- breaking of the Hf-O bond in a cluster model of HfO₂, Hf(OH)F₂-OHf(OH)₃, on reaction with HF₂⁻ in the aqueous phase, 3 added explicit waters, c(etchant) = 1 mol/L, via initial addition of the new group to the metal: PBE0-D3(BJ)/SMD//B3LYP-D4 (remark: this method missed its lab check; the metal has fewer neighbors than in many solids, so may react far more easily than its film; the metal may hold too few waters; ωB97M-V's barriers on metals are below measured ones; forms with a further bridge, which can be much lower, were left out) ΔG‡ at 25 °C (maximum rise in G from the reactants or any prior minimum) 62.2 kJ/mol, per-bond log10 TST rate (rate in s⁻¹) for 1 M etchant at T = 25 °C 1.9